Computed values

Within r2SCAN, tetragonal MoSi2 (I4/mmm) (C11b structure, in shear on (001) along [110], other stresses relaxed) is found to have a ρv² of the slowest elastic wave under 21% shear strain of 51.5 GPa. the step in which adsorbed CH3CHC(O)CHCCHCHCH and adsorbed O react to give adsorbed CH3CHC(O)CHCCHCHC and adsorbed OH on Ru(0001) was studied in optB88-vdW//rev-vdW-DF2 (remark: not checked against measurements), where its reaction energy E_rxn, non-interacting separate adsorbates equals 0.41 eV. Within r²SCAN+rVV10, the reaction Si-N + NH3 → Si-NH2 + H-N of one molecule with one Si-N bond in a-SiBCN (8 at.% H, Si28B24N54C8H10 supercell) (at one 1.75 Å bond picked as typical, with the attacked Si bonded to 4 N, and the leaving N to 3 Si at angles of 99° and 125° to the bond, in the product) (remark: the glass is a bond-switching model; the attacked bond doesn't fully break; the search may have missed a lower form) is found to have a Bader charge on the attacked Si atom of 3.12 e, a Bader charge on the leaving N atom of -2.00 e, a Bader effective charge of the N atom originating from the molecule of -1.56 e and a Bader charge on the transferred H atom of 0.38 e. gaseous HfCp2Cl2 (name: dichlorobis(cyclopentadienyl)hafnium) was studied in ωB97X-D3(BJ), where its shortest center-to-ligand Hf-C distance equals 2.483 Å, its longest center-to-ligand Hf–C distance equals 2.521 Å, its central atom–ligand distance d(Hf–Cl) equals 2.407 Å, its Cl–Hf–Cl angle equals 99 °, its ∠(Cl–Hf–Cp)_min equals 106 ° and its widest angle at hafnium between chlorine and a cyclopentadienyl ring centroid equals 107 °. K in an interstitial position (K_{i}) in hafnon (HfSiO4) was studied in r2SCAN (remark: this charge state isn't settled), where its potassium Bader net charge at a total defect charge of -1 equals 0.73 e. a coherent, periodic (001) multilayer of perovskite-phase SrTiO3 and LaAlO3 (2 and 2 cation planes in turn, stress-free, space group P4bm) was studied in HSE06 on r²SCAN+rVV10 geometries (remark: not checked against measurements), where its calculated energy band gap equals 3.2 eV. The reaction O-H* + HfCl4 → O-HfCl3* + HCl (first ligand exchange) on m-HfO2(001) surface hydroxylated with 7.6 bridge-bonded OH per nm² (1.06 nm² cell) was studied in RPBE//r²SCAN+rVV10 (remark: r2SCAN+rVV10 missed its lab check on barriers; a higher saddle may lie on the way; a lower path may exist; the saddle covers only a later part of the step), where its activation energy from the adsorbed state equals 1.62 eV, its transition-state energy relative to the separated reactants equals 1.09 eV and its energy barrier of the reverse surface reaction, from adsorbed products equals 0.74 eV. the gas-phase dissociative electron attachment e⁻ + AlH2(SH) → AlH2 + SH⁻ was studied in CCSD(T)//ωB97X-D3(BJ) (remark: not checked against measurements), where its thermochemical threshold Eth(0 K) equals 1.88 eV. the bimolecular surface reaction of MoF5 and AlH2 adsorbates to MoF4 and AlH2F adsorbates on the (110) face of molybdenum was studied in r²SCAN+rVV10//rev-vdW-DF2 (remark: this method puts whole depositions too far uphill), where its reaction energy E_rxn, non-interacting separate adsorbates equals -1.39 eV. Within ωB97X-D3(BJ), gaseous SiH(NMe2)3 (name: tris(dimethylamino)silane (3DMAS)) is found to have a central atom–ligand distance d(Si–H) of 1.490 Å, a central atom–ligand distance d(Si–N) of 1.720 Å, a minimum H-Si-N angle of 104 °, a ∠(H–Si–N)_max of 117 °, a smallest ∠(N–Si–N) of 106 ° and a maximum bond angle θ(N-Si-N) of 119 °. Within r2SCAN, slip by 1/3[-12-10] on (10-10) in hexagonal ZnS (P6_3mc) (between atomic planes 1.10 Å apart, between its closer planes) (remark: not checked against measurements) is found to have a γ_usf with in-plane atomic positions held fixed and relaxation along the plane normal of 1205 mJ/m², a position of the unstable stacking fault as a fraction of the slip vector (normal relaxation only) of 0.5 and a theoretical shear strength from the maximum slope of the γ-surface slip path, with relaxation only perpendicular to the slip plane of 15.38 GPa. a free-standing (100) film of 6 cation layers cut from rutile (P42/mnm) TiO2 (2×2 cell, with 1 × (O replaced by 2 F) on each face per 54 Å² cell) was studied in r²SCAN+rVV10 (remark: not checked against measurements), where its γ_surf (mean of both faces, relative to the crystal and free HF and H2O at 0 K) equals 0.7 J m-2, its reaction energy ΔEr of the pristine film with HF, releasing H2O, per O replaced by 2 F (negative if favourable) equals -1.674 eV, its magnitude of the vacuum-level offset between the two faces equals 0.03 eV and its IP − IP_bare (each from the bulk valence band edge and averaged over both faces) equals 0.18 eV. Within LAK on r²SCAN geometries, an In atom (bonded to 6 O at 2.06 to 2.33 Å) in amorphous InGaZnO4 (defect-free, quenched sample 8) (remark: such values missed their lab check, which had only other elements; a learned potential made the glass) is found to have a ¹¹⁵In nuclear quadrupole coupling constant (C_Q) of -241 MHz. A surface O atom (bonded to H, and to B of the adsorbate; donating an H bond to O; 0.7 Å above the adsorbate-free surface's top heavy atom) beside reacted BCl3 (split into BCl2HO (with OH from the slab, with no bond to the surface) and Cl (on Si)) on Si(100)-(2×1) slab with one OH at the same end of every dimer in a row and one H at the opposite end (coverage 0.85 per nm²) was studied in r²SCAN ΔSCF on r²SCAN+rVV10 geometries (remark: its lab check passed, but had no case like this; other products may be lower), where its binding energy Eb of the oxygen 1s level with respect to the vacuum level of the surface without adsorbates (calibrated to one measured line) equals 537.05 eV. Within harmonic transition-state theory on r²SCAN+rVV10//rev-vdW-DF2, the dissociation of adsorbed SiI2 into adsorbed SiI and I on the Si-terminated (111) surface of C54-phase TiSi2 with 17.6 preadsorbed Si atoms per nm² (1.36 nm² cell) (remark: the same calculation in rev-vdW-DF2 missed its lab check on clean surfaces' barriers; the surface itself rearranges; the layer rearranges into a lower form than its reference; the layer has a lower arrangement that the search missed; the search may have missed a lower arrangement of the layer) is found to have a base-10 logarithm of the forward reaction rate constant in s⁻¹ at 200 °C of 6.8, a base-10 logarithm of the forward reaction rate constant in s⁻¹ at 300 °C of 7.9, a base-10 logarithm of the forward reaction rate constant in s⁻¹ at 400 °C of 8.7 and a log₁₀(k_−1/s⁻¹), reverse step, per site with θ = 1 for each reacting adsorbate, T = 300 °C of 4.2. the gas-phase reaction SnMe3(NEt2) → SnMe3(NHEt) + C2H4 was studied in PBE0-D3(BJ) (remark: not checked against measurements), where its 298 K reaction enthalpy equals 88.7 kJ mol⁻¹ and its entropy of reaction, ΔS_rxn (T = 298 K, P = 1 bar) equals 175 J/(mol K). the gas-phase ion-pair formation e⁻ + GeCpMe3 → GeCpMe2⁺ + CH3⁻ + e⁻ was studied in PBE0-D3(BJ)//ωB97X-D3(BJ) (remark: not checked against measurements), where its thermochemical threshold Eth(0 K) equals 9.06 eV. Within r²SCAN+rVV10//rev-vdW-DF2, the reaction C2H4* → 2 CH2* on Mo/N-terminated β-Mo2N(001) (remark: not checked against measurements) is found to have a reaction energy E_rxn, non-interacting separate adsorbates of 0.05 eV. Within HSE06, hexagonal Ru2B3 (P6_3/mmc) (remark: not checked against measurements) is found to have a ρ₀λ product along a (constant mean free path approximation) of 13.1 ×10⁻¹⁶ Ω m², a (ρ₀λ)_c, constant mean free path of 19.6 ×10⁻¹⁶ Ω m² and a direction-averaged ρ₀λ product (constant mean free path approximation) of 14.7 ×10⁻¹⁶ Ω m². Within ωB97M-V/SMD//B3LYP-D4, the aqueous cleavage of the Si-N bond of SiF3-NHSiH3 (a cluster model of silicon nitride) by water (helped by acetic acid) (3 further explicit waters, etchant at 1 mol/L, an alternative to the lowest path found, associative path) (remark: this method missed its lab check; rough, as a constrained structure stands in for a saddle; ωB97M-V's Si-N barriers are far below those from measured etch rates) is found to have an overall free-energy barrier ΔG‡ (25 °C, largest climb from the reactants or any earlier minimum) of 24.9 kJ mol⁻¹. Within rev-vdW-DF2//r²SCAN+rVV10, the reaction Cl(g) → Cl(surface) on initially bare Ni(111), after adsorbing 4.8 Cl per nm² (0.62 nm² cell) (remark: r2SCAN+rVV10 missed its lab check; its electronic state is in doubt) is found to have an integral reaction energy at this coverage, averaged from zero coverage of -3.60 eV. Within r²SCAN+rVV10, the reaction Ni* + 2 Cl* + pyridine(g) → NiCl2(py)(g) (py = pyridine) at the added Ni atom (originally bonded to 4 Cl) on NiCl2(10-14) with one added NiCl2 unit (1.44 nm² cell) (remark: not checked against measurements) is found to have an energy of the overall reaction per atom removed of 0.00 eV. A surface Al atom (bonded to 4 O, and to Cl of the adsorbate; 1.0 Å below the adsorbate-free surface's top heavy atom) beside intact adsorbed HfCl4 on clean a-Al2O3 slab (coverage 0.90 per nm²) was studied in r²SCAN on r²SCAN+rVV10 geometries (remark: one small patch, and a learned potential made the glass; at best metastable, as a reacted form is lower), where its ground-state partial charge on Al from Bader analysis equals 2.48 e and its Bader charge of Al with the core hole (hole charge included) equals 2.85 e. An O atom (bonded to 2 Ga and 1 Zn; 3.55 Å from the defect) at interstitial H (charge -1; as H on metal; nearest metals Ga at 1.5 Å, Ga at 1.8 Å, Ga at 3.0 Å, Ga at 3.1 Å and Ga at 3.2 Å) in amorphous Ga-Zn-O with Ga:Zn = 5:1 was studied in HSE06 on r²SCAN geometries (remark: such values missed their lab check; a learned potential made the glass; usually not the lowest form at this charge), where its nuclear quadrupole coupling constant C_Q of ¹⁷O equals 5.41 MHz.